formula	system	method	remark	result
near-interface N_Si at a Si dangling-bond site (C_3 back-bonds) in the Al$_{2}$O$_{3}$ on 4H-SiC(0001) system	0.9 Å inside 4H-SiC from interface 1, Al$_{2}$O$_{3}$/4H-SiC on the (0001) Si face	HSE	one site in one model; not checked against measurements	passivation reaction energy (negative if exothermic) exchanging atoms with N2 molecules and Si (Fermi level at mid-gap of 4H-SiC) 2.96 eV
SiO$_{2}$ on Si$_{0.5}$Ge$_{0.5}$(001) pseudomorphic to Si	Si dangling bond (backed by two Si and one Ge, a centre of the Pb family) with N in place of the Si near the interface, in the Si$_{0.5}$Ge$_{0.5}$, 0.9 Å away from interface 1	HSE	one site in one model; not checked against measurements	passivation reaction energy (negative if exothermic) exchanging atoms with N2 molecules and Si (Fermi level at mid-gap of Si0.5Ge0.5) -1.54 eV